First-principles data

trigonal W2MoSe4S2 in P3m1
functional: r²SCAN + spin-orbit coupling
bandgap (r2SCAN, SOC included): 0.29 eV

cubic Rb3KCl4 in Pm-3m
functional: r²SCAN + spin-orbit coupling
bandgap (r2SCAN, SOC included): 5.63 eV

orthorhombic NaLaSiO4 in Pnma
functional: r²SCAN + spin-orbit coupling
bandgap (r2SCAN, SOC included): 5.05 eV

orthorhombic BaInF5 in Immm
functional: r²SCAN + spin-orbit coupling
bandgap (r2SCAN, SOC included): 5.93 eV

monoclinic K2Y(CO3)(PO4) in P21/m
functional: r²SCAN + spin-orbit coupling
bandgap (r2SCAN, SOC included): 5.14 eV

monoclinic K2MgSn2S6 in C2/m
functional: r²SCAN + spin-orbit coupling
bandgap (r2SCAN, SOC included): 2.18 eV

BaMg2Zr2O7 in I4/mmm
functional: r²SCAN + spin-orbit coupling
bandgap (r2SCAN, SOC included): 3.69 eV

monoclinic C14H16N2O2S4 in P21/c
functional: r²SCAN + spin-orbit coupling
bandgap (r2SCAN, SOC included): 2.06 eV